Calculated properties

* N2H4 adsorbed on α-quartz SiO2(0001) with 9.7 geminal silanols per nm², coverage 0.70 per nm², intact: r2SCAN+rVV10 (remark: this method missed its lab check) adsorption energy (negative if bound) -0.73 eV